{"compound": "vacancy-ordered double perovskite Cs2HfBr6", "space_group": "Fm-3m", "system": "(111) surface, 6.2 Å film", "method": "r2SCAN", "surface energy [J/m²]": 0.08}
{"compound": "monoclinic Cs2BaCd2Te4(010) slab", "space_group": "C2/m, monoclinic", "system": "7.1 Å slab", "method": "PET-OMat-S (machine-learned potential)", "surface energy [J/m²]": 0.32}
{"compound": "monoclinic In5Sn2(001) slab", "space_group": "C2/m, monoclinic", "system": "14.7 Å slab", "method": "PET-OMAD-S (machine-learned potential)", "surface energy [J/m²]": 0.46}
{"compound": "orthorhombic TaRh(100) slab", "space_group": "Pmma, orthorhombic", "system": "20.4 Å slab", "method": "PBEsol+SOC", "surface energy [J/m²]": 2.54}
{"compound": "SrLa7", "space_group": "Immm", "system": "(010) surface, 11.4 Å film", "method": "vdW-DF2", "remark": "doubtful: it includes the strain energy of another functional's geometry", "surface energy [J/m²]": 0.89}
{"compound": "rhombohedral PbSnTe2(11-20) slab", "space_group": "R-3m, rhombohedral", "system": "9.0 Å slab", "method": "HSE06", "remark": "doubtful: it includes the strain energy of another functional's geometry", "surface energy [J/m²]": 0.21}
{"compound": "tetragonal MnCo4(110) slab", "space_group": "I4/m, tetragonal", "system": "3.9 Å slab", "method": "MEAM (force field)", "surface energy [J/m²]": 1.92}
{"compound": "orthorhombic TiWB2(010) slab", "space_group": "Pmc21, orthorhombic", "system": "9.0 Å slab", "method": "HISS", "remark": "doubtful: it includes the strain energy of another functional's geometry", "surface energy [J/m²]": 4.59}
{"compound": "LiO", "space_group": "P-6m2", "system": "(11-20) surface, 7.8 Å film", "method": "PBEsol", "surface energy [J/m²]": 0.99}
{"compound": "tetragonal YAuBi2(101) slab", "space_group": "P4/nmm, tetragonal", "system": "8.3 Å slab", "method": "PET-OMat-S (machine-learned potential)", "surface energy [J/m²]": 0.50}
{"compound": "tetragonal Pt2Ni(001) slab", "space_group": "I4/mmm, tetragonal", "system": "5.5 Å slab", "method": "MEAM (force field)", "surface energy [J/m²]": 2.02}
{"compound": "V2WRh", "space_group": "P4/mmm", "system": "(110) surface, 8.6 Å film", "method": "r2SCAN", "surface energy [J/m²]": 2.68}